A (0 0 1) slab of monoclinic Ag4Cu (C2/c) (9.2 Å slab) was studied in LDA (remark: doubtful: it includes the strain energy of another functional's geometry), where its surface energy equals 1.38 J/m2.

Within GGA-PBEsol, a (1 1 0) slab of orthorhombic RuSn4 (Ccce) (10.9 Å slab) is found to have a surface energy of 0.88 J/m2.